{"compound": "InGaZnO4 quenched into the amorphous state at 270 K ps⁻¹", "system": "O atom (neighbours Ga at 1.91 Å (which has 4 O), Zn at 1.97 Å (4 O), Zn at 2.05 Å (5 O), In at 2.63 Å (6 O); 1.75 Å from the defect) at an O vacancy (charge +2; the missing O was bonded to 1 In, 1 Ga and 1 Zn; nearest metals Ga at 1.7 Å, Zn at 2.4 Å, In at 2.9 Å, Zn at 3.1 Å and In at 3.6 Å)", "method": "LAK ΔSCF on r2SCAN geometries", "remark": "not checked against measurements; a learned potential made the glass; the structure isn't a minimum in HSE06; without the cell's charged background, about 0.2 eV higher per unit of positive charge", "core-level O 1s binding-energy shift (relative to its element's mean in the defect-free film) [eV]": 0.49}
{"compound": "α-cristobalite SiO2(101) surface with 4.9 single silanol groups per nm²", "system": "O atom (in a molecule with no bond to the surface; bonded to C; accepting 2 H bonds from O) of intact adsorbed 2,2,6,6-tetramethyl-3,5-heptanedione (enol), coverage 0.61 per nm²", "method": "PBEsol ΔSCF on r2SCAN+rVV10 geometries", "remark": "not checked against measurements", "core-level O 1s binding-energy shift (relative to O bonded to C in gaseous Hthd) [eV]": 0.76}